DFT results

| Compound | Symmetry | System | Method | min. optical phonon freq. at Γ (imag. as negative) [cm⁻¹] |
|---|---|---|---|---|
| NiNb2 | I4/mcm | - | r2SCAN meta-GGA | 87.78 |
| ordered AlP0.5Sb0.5 | C2/m | in the unit cell of Ga2PSb | HSE12s | 83.70 |